Computed values

Within r2SCAN meta-GGA, V4Cr3Ru2 in P-3m1 is found to have a density of electronic states at ε<sub>F</sub> of 0.34 per eV per atom.
Within r2SCAN meta-GGA, cubic La<sub>12</sub>Rh<sub>6</sub>Sn in Im-3 is found to have a ⟨V<sub>Bader</sub>⟩(La) of 28.1 Å³, a ⟨V<sub>Bader</sub>⟩(Rh) of 27.4 Å³ and a ⟨V<sub>Bader</sub>⟩(Sn) of 49.7 Å³.
orthorhombic Ru<sub>2</sub>CuAl<sub>3</sub> in Cmmm was studied in r2SCAN meta-GGA, where its ratio of absorption cross-section to particle volume for a small sphere suspended in water at wavelengths of 400 to 700 nm equals 18 μm²/μm³ and its ratio of absorption cross-section to particle volume for a small sphere suspended in water at wavelengths of 700 to 1350 nm equals 5.5 μm²/μm³.
CsCuScF6 in Imma was studied in r2SCAN+U, where its energy above the convex hull equals 0.0 meV atom⁻¹ and its calculated density equals 3.96 g/cm^3.